Compound  Space group  Method  Result  measured
NbCoAu  #63  r2SCAN  elastic stiffness constant C44 73.4 GPa; elastic stiffness constant C55 94.1 GPa; elastic stiffness constant C66 66.1 GPa  -
ScCuP2  P4/nmm  r2SCAN  number of electrons in occupied 3d states per Sc atom 2.0; Sc 3d-band center vs. EF (occupied states) -2.80 eV; number of electrons in occupied 3d states per Cu atom 9.7; Cu 3d-band center vs. EF (occupied states) -3.52 eV; number of electrons in occupied 3p states per P atom 3.8; P 3p-band center vs. EF (occupied states) -3.81 eV  -
Ba2PdBi2  C2/m  r²SCAN+rVV10  distance between the nearest palladium and bismuth atoms 2.85 angstrom; distance between the nearest barium and bismuth atoms 3.48 angstrom  -
Fr₂KGdAt₆  #225  r²SCAN+rVV10  NV (300 K) 2.7e+20 cm⁻³; energy offset ΔE to the next same-spin valence band 0.00 eV; energy separation between the spin-up and spin-down valence-band maxima 0.01 eV  -
Ba₃Sn₂Sb₂  #12  r²SCAN+rVV10  mean energy of the filled antimony 5s states measured from the valence band edge -8.85 eV; number of electrons in occupied 5p states per Sb atom 4.5; mean energy of the filled antimony 5p states measured from the valence band edge -1.86 eV  -
Cm2Sb  I4/mmm  r²SCAN+rVV10  average imaginary part of the interband relative permittivity (800–2500 nm) 19  -
Tl₃Ce₃InS₈  #166  r²SCAN+rVV10  average Bader volume per Tl atom 31.4 Å3; average Bader volume per Ce atom 19.6 Å3; average Bader volume per In atom 15.8 Å3; average Bader volume per S atom 30.8 Å3  -
Li₅SiN₃  #15  r²SCAN shifted to the HSE06 gap  direct-transition absorption onset at α = 1 × 10⁴ cm⁻¹ 4.17 eV; calculated onset energy in excess of the band gap Eg 0.54 eV; direct-transition absorption onset at α = 10 × 10⁴ cm⁻¹ 5.11 eV; direct contribution to the absorption coefficient at 589 nm 0.00 per μm; theoretical maximum power conversion efficiency of a 0.5 μm thick solar cell from direct absorption 0.1 %  -
SrAgF6  R-3m  r2SCAN  calculated electronic band gap 0.00 eV  -
Fe(CO₃)(O₂)  #1  r²SCAN+U+rVV10  ratio of bulk to shear moduli (K/G) 2.37; longitudinal sound velocity 5.50 km/s; transverse sound velocity 2.86 km/s; average elastic wave velocity vm 3.20 km/s; TD 433 K; minimum lattice thermal conductivity κ_min 1.3 W/(m·K)  -
Cs₂PbNb₆Br₁₈  #148  r²SCAN+rVV10  energy above the ground-state hull 0.0 meV per atom; cohesive energy Ec 3.92 eV per atom; ρ_calc 5.28 g/cm³; heat of formation with spin-orbit effects included -1.247 eV per atom  -
Ag₂ZnGa₆  #12  r2SCAN  shortest Ga–Ga distance 2.70 angstrom; distance between the nearest silver and gallium atoms 2.71 angstrom; distance between the nearest zinc and gallium atoms 2.72 angstrom  -
Ba₂MgGa₃Ge₄  #115  r2SCAN  bulk resistivity times mean free path along the axis where the product is largest 216 ×10⁻¹⁶ Ω m²  -
perovskite yttrium orthoferrite  -  r²SCAN+U  ratio of bulk to shear moduli (K/G) 2.13; longitudinal sound velocity 7.45 km/s; transverse sound velocity 4.01 km/s; average elastic wave velocity vm 4.47 km/s; TD 593 K; minimum lattice thermal conductivity κ_min 1.7 W/(m·K)  longitudinal speed of sound = 6.9 km/s (single crystal), transverse speed of sound = 4000 m/s
Pt₂ZnAl₂  #127  r2SCAN  hyperbolic window width 0.00 eV; average imaginary part of the interband relative permittivity (800–2500 nm) 36  -
Ti₂Be₁₇  #194  r2SCAN  unscreened plasma energy of the conduction electrons 3.76 eV; smallest principal Drude plasma energy ħω_p 3.51 eV; lowest plasmon energy 19.32 eV; localized surface plasmon resonance quality factor −ε1/ε2 at 633 nm 0.06; solar absorptance αs (opaque) 44 %; daylight transmission at 10 nm thickness 28 %  -
Y₅SbTe₅  #12  r²SCAN+rVV10  reflectivity (450 nm) 32 %; reflectivity (550 nm) 25 %; reflectivity (633 nm) 22 %; reflectivity (650 nm) 22 %  -
Hf3Zr3IrSb2  P-62m  r2SCAN  D(EF) with spin-orbit interaction 0.60 per eV per atom  -
La₂PdGe  #11  r2SCAN  lightness (L*) 75; redness (a*) 0.00; b* coordinate in CIELAB colour space 4; chroma (C*ab) 4  -
Mn₂SnF₆  #162  r²SCAN+U  basal-plane hole effective mass 7.8 mₑ; hole effective mass along the c axis 6.0 mₑ  -
Rb4Tb3BiS8  R-3m  r²SCAN+rVV10  electron effective mass 0.65 mₑ  -
Mn₂TiSe₄  #8  r2SCAN  average Bader charge of Mn 1.16 e; average Bader charge of Ti 1.72 e; average Bader charge of Se -1.01 e  -
YbAg2  Imma  r2SCAN  incompressibility 64 GPa  -
PrAu3Al7  R-3c  r2SCAN  real permittivity ε′ at 633 nm 5.3; imaginary permittivity ε″ at 633 nm 32  -